Sc2Te3 (C2/c), (010) surface, 12.2 Å film; HSE06 hybrid DFT; mean distance to the nearest neighbour 2.817 Å; distance between the film's outermost nuclei 10.57 Å; shortest distance between two atoms 2.723 Å
In2AlBSb4 (Cm), (010) surface, film thickness 8.6 Å; HSE06 hybrid DFT; ionization potential 5.02 eV